Simulation summary

Within DFT-PBEsol, rocksalt YP is found to have a Poisson's ratio ν$_H$ in the Hill approximation of 0.221, a longitudinal acoustic velocity (polycrystalline average) of 6.215 km s⁻¹, a polycrystalline transverse sound velocity of 3.719 km s⁻¹ and a Θ$_D$ (elastic) of 437.4 K.
TaWNbRu (space group F-43m) was studied in DFT (LDA), where its Poisson's ratio ν$_H$ in the Hill approximation equals 0.305, its longitudinal acoustic velocity (polycrystalline average) equals 5.415 km s⁻¹, its polycrystalline transverse sound velocity equals 2.868 km s⁻¹ and its Θ$_D$ (elastic) equals 383.0 K.
AuIrTa (space group #44) was studied in DFT-PBEsol, where its Poisson's ratio ν$_H$ in the Hill approximation equals 0.320, its longitudinal acoustic velocity (polycrystalline average) equals 4.488 km s⁻¹, its polycrystalline transverse sound velocity equals 2.309 km s⁻¹ and its Θ$_D$ (elastic) equals 306.0 K.
Within DFT-PBEsol, TiMgF$_6$ (space group #225) is found to have a Poisson's ratio ν$_H$ in the Hill approximation of 0.282, a longitudinal acoustic velocity (polycrystalline average) of 7.081 km s⁻¹, a polycrystalline transverse sound velocity of 3.899 km s⁻¹ and a Θ$_D$ (elastic) of 533.2 K.
M'-TaLuO$_4$ was studied in PET-OMAD-S (machine-learned potential), where its Poisson's ratio ν$_H$ in the Hill approximation equals 0.307, its longitudinal acoustic velocity (polycrystalline average) equals 4.573 km s⁻¹, its polycrystalline transverse sound velocity equals 2.415 km s⁻¹ and its Θ$_D$ (elastic) equals 346.6 K.
Within DFT-PBEsol, AlCuZn$_2$ (space group #65) is found to have a Poisson's ratio ν$_H$ in the Hill approximation of 0.368, a longitudinal acoustic velocity (polycrystalline average) of 4.591 km s⁻¹, a polycrystalline transverse sound velocity of 2.099 km s⁻¹ and a Θ$_D$ (elastic) of 294.4 K.
Al$_3$Ru (space group #223) was studied in DFT-r2SCAN, where its Poisson's ratio ν$_H$ in the Hill approximation equals 0.252, its longitudinal acoustic velocity (polycrystalline average) equals 7.339 km s⁻¹, its polycrystalline transverse sound velocity equals 4.226 km s⁻¹ and its Θ$_D$ (elastic) equals 574.2 K.
NaCl-type BaTe was studied in DFT-r2SCAN, where its Poisson's ratio ν$_H$ in the Hill approximation equals 0.255, its longitudinal acoustic velocity (polycrystalline average) equals 3.309 km s⁻¹, its polycrystalline transverse sound velocity equals 1.897 km s⁻¹ and its Θ$_D$ (elastic) equals 177.7 K.